Yb2SiO4 in C2/m | r2SCAN | mass density 8.34 g/cm^3 | cohesive energy 6.07 eV/atom
Y2O2(CO3) in Cmcm | r2SCAN | mass density 4.62 g/cm^3 | cohesive energy 6.82 eV/atom